Crystal & Symmetry & Case & Functional & Formation energy [eV] \\
\hline
orthorhombic MnFe6Co & #38 & neutral iron vacancy (site 1 of 4), 32-atom cell, chemical potentials of the pure elements & MACE-MPA-0 (machine-learned potential) & 1.83 \\
rhombohedral Hf4ZrC5 & #166 & neutral hafnium vacancy (site 1 of 2), 30-atom cell, chemical potentials of the pure elements & DFT (PBEsol) & 9.97 \\